crystal; case; functional; work function (0.7 per nm²) [eV]; mean Bader charge per adsorbate (0.7 per nm²) [e]
Al-terminated D023-ZrAl3(110) slab with adsorbed atomic O; periodic surface cell of 1.47 square nanometres; rev-vdW-DF2; 4.22; -1.65